Q: What does r²SCAN+rVV10 give for the reaction [C4H10O3Si]H* + HfCp(NMe2)3 → [C4H10O3Si]Hf(C5H5)(NMe2)2* + HNMe2 (HfCp(NMe2)3 = (cyclopentadienyl)tris(dimethylamido)hafnium) at a full inhibitor layer of butyltrihydroxysilane (bound by Si(nBu)(OH)3 + NH2* → SiC4H11O3* + NH3; 3.4 per nm²) on amorphous Si3N4 with 4.3 NH2 and 4.3 NH per nm² (1.16 nm² cell) (remark: not checked against measurements; its edge-sharing tetrahedra may be unusually reactive; one patch of a glass that a learned potential made; the slab has a lower form)?
A: The ΔE_rxn (separated reactants → adsorbed products) is -0.53 eV.

Task: estimate the r²SCAN ΔSCF result for an O atom (neighbours Ga at 1.92 Å (which has 5 O), In at 2.15 Å (6 O), In at 2.22 Å (6 O), In at 2.28 Å (6 O)) in a-InGaO (In:Ga = 1:1) (defect-free, quenched sample 1) (remark: not checked against measurements; a learned potential made the glass).
Answer: O 1s chemical shift in binding energy, referenced to the average of all O sites in the defect-free film 0.02 eV

Task: estimate the DFT (PBEsol) result for the band of the Si-O stretch of OH bonded to Si (mixed with the bend of OH bonded to Si; motion of the slab's own bonds; 3 modes per cell) at the reacting site before the step O-H* + SiMe2(NMe2)2 → O-SiMe(NMe2)2* + CH4 on α-cristobalite SiO2(101) with 4.9 single silanols per nm² (1.6 nm² cell) (remark: not checked against measurements; rough, from few k-points).
Answer: IR intensity per cell summed over both in-plane directions 470 km/mol

Q: What does r²SCAN+rVV10//rev-vdW-DF2 give for the reaction Ru(acac)2(CO)2* → Ru(CH3C(O)CHC(CH2)O)(acac)(CO)2* + H* on Ru(0001) precovered with 1.3 acac per nm² (1.59 nm² cell, acac: acetylacetonate) (remark: the same calculation in rev-vdW-DF2 missed its lab check on clean surfaces' barriers; the barrier may be too high, as the path starts above the reactants' lowest state; any barrier to entering the layer is left out)?
A: The transition-state energy referenced to the vapor-phase reactant is -3.12 eV.

Task: estimate the r²SCAN + SOC result for LiRhAl2 (#225) (remark: not checked against measurements).
Answer: total Fermi surface area, summed over both spins 36.3 Å⁻², Fermi velocity averaged over the Fermi surface 9.15 ×10⁵ m/s and DOS at E_F 0.349 states/(eV atom)

Q: What does HSE06-D3(BJ)//r²SCAN+rVV10 give for the etch step (*Ge)2(*GeH)SiF + HF(g) + H2O(g) → (*Ge)(*GeH)SiF2 + *GeH + H2O(g) (HF breaking the Si-Ge back bond, with H2O as the proton's relay; Ge in place of three of the site's Si neighbours) on silicon (100)-(2×1) with a single hydrogen on each dimer atom (1.18 nm² cell) (remark: not checked against measurements)?
A: The E_coads of both molecules before reaction (negative if bound) is -0.77 eV, the reaction energy at infinite separation of both reactants and products is -0.53 eV, the ΔE from separated reactants to adsorbed products, prior to desorption is -0.84 eV and the desorption energy of the product molecule is 0.30 eV.

Q: What does PBE0-D3(BJ)//ωB97X-D3(BJ) give for the formation of the SbH⁺/Br⁻ ion pair in electron collisions with free SbHBr molecules (remark: not checked against measurements)?
A: The 0 K thermochemical limit for the reaction is 8.14 eV.

Q: What does PBE0-D3(BJ) give for the gas-phase reaction AlF2I → AlF2 + I (remark: not checked against measurements)?
A: The molar enthalpy of reaction at 298 K is 326.9 kJ/mol and the reaction entropy change, ΔS_r, at 298 K and 1 bar is 127 J/(mol K).

Q: What does optB88-vdW//rev-vdW-DF2 give for the reaction Rh(acac)(cod)* → Rh(cod)* + acac* on Rh(111) precovered with 3.8 NH per nm² (1.57 nm² cell, acac: acetylacetonate, cod: 1,5-cyclooctadiene) (remark: the same calculation in rev-vdW-DF2 missed its lab check on clean surfaces' barriers; DFT didn't follow the whole path; the clean surface's value is doubtful)?
A: The transition-state energy relative to that on the clean surface, both referenced to the gas phase is 0.72 eV.

Task: estimate the PBEsol on r²SCAN+rVV10 geometries result for a (101) superlattice of rutile TiO2 and SiO2 (2 and 1 cation planes in turn, stress-free, space group P21/c, the ideal rutile cell's axes) (remark: not checked against measurements).
Answer: a-axis Born effective charge averaged over the O atoms -2.50 e, average Born dynamical charge of O along b -2.63 e and ⟨Z*_cc⟩ of O -2.99 e

Task: estimate the r²SCAN+rVV10 result for a top Al atom (originally bonded to 5 F) carrying 1 H (the surface has 1 F fewer) on α-AlF3(11-20) (1.39 nm² cell).
Answer: Bader atomic charge of Al 2.54 e, outward relaxation of the Al atom 0.08 Å, shortest Al-surface bond distance, d_min 1.79 Å and residual coordination number of the Al atom to the surface 4

Task: estimate the ωB97X-D3(BJ) result for the transition state of the gas-phase reaction Hf(CH3O)3Cp + C6H5OH → Hf(OC6H5)(CH3O)3 + CpH (singlet path; second reactant: a molecular model of a phenolic hydroxyl; surface modeled: an oxidised carbon mask, or a resist).
Answer: bond-forming H···C distance 1.32 Å and MBO(H···C) for the bond being formed 0.56

Q: What does PBEsol on r²SCAN+rVV10 geometries give for (La, W) co-doped rutile TiO2 with 2 La and 1 W on Ti sites in 8 formula units (lowest arrangement found, stress-free, space group P1, the ideal rutile cell's axes a ≤ b) (remark: not checked against measurements; the rutile cell is partly reconstructed)?
A: The a-axis Born effective charge averaged over the W atoms is 6.40 e, the average Born dynamical charge of W along b is 6.58 e, the ⟨Z*_cc⟩ of W is 7.78 e, the a-axis Born effective charge averaged over the O atoms is -2.49 e, the average Born dynamical charge of O along b is -2.44 e and the ⟨Z*_cc⟩ of O is -2.67 e.

Task: estimate the HSE06 on r²SCAN geometries result for an O atom (neighbours In at 2.12 Å (which has 4 O), In at 2.13 Å (5 O), In at 2.16 Å (5 O), Zn at 2.29 Å (4 O); 2.56 Å from the defect) at interstitial H (charge -1; as H on metal; nearest metals Zn at 1.6 Å, In at 2.0 Å, Zn at 3.2 Å, Zn at 3.3 Å and In at 3.7 Å) in low-density non-crystalline InGaZnO4 (mass density 5.53 g/cm³) (remark: such values missed their lab check; a learned potential made the glass; usually not the lowest form at this charge).
Answer: C_Q(¹⁷O) 4.27 MHz and asymmetry η_Q of the quadrupole coupling tensor 0.57

Task: estimate the optB88-vdW//r²SCAN+rVV10 result for the reaction SiMe2(NMe2)2 → SiMe2(NMe2)* + NMe2* (SiMe2(NMe2)2 = bis(dimethylamino)dimethylsilane) on amorphous Ta2O5 surface bearing 4.7 OH groups per nm² (1.27 nm² cell) (remark: r2SCAN+rVV10 missed its lab check on barriers; one patch of a glass that a learned potential made; the slab has a lower form).
Answer: surface reaction barrier starting from the adsorbed state 0.98 eV and transition-state energy relative to the separated reactants -0.53 eV

Q: What does PBE0-D3(BJ)//ωB97X-D3(BJ) give for the gas-phase dissociation Pt(MeCp)Me → Pt(MeCp) + CH3 (remark: not checked against measurements; a ground state's spin is unsure)?
A: The energy required to break the bond at T = 0 K is 2.75 eV.